Simulation summary

1. LiCaYMg3N4 (Pc, No. 7): r²SCAN net magnetization 0.00 Bohr magnetons per atom
2. YZr2N5 (P4/mmm): r²SCAN net magnetization 0.00 Bohr magnetons per atom
3. Na4Ga3Ge3O12(OH) (P63, No. 173): r²SCAN net magnetization 0.00 Bohr magnetons per atom
4. GeSi7 (R3m, No. 160): r²SCAN net magnetization 0.00 Bohr magnetons per atom
5. W3TeS5 (Pm, No. 6): r²SCAN+rVV10 net magnetization 0.00 Bohr magnetons per atom
6. Ni12Si3As (Im-3m, No. 229): r²SCAN net magnetization 0.00 Bohr magnetons per atom
7. SmCo2P2 (samarium cobalt phosphide) (I4/mmm, No. 139): r²SCAN (remark: 4f moments left out; the magnetic order is undecided) net magnetization 0.34 Bohr magnetons per atom
8. CrWO6 (chromium tungsten oxide) (P21/c, No. 14): HSE06 net magnetization 0.00 Bohr magnetons per atom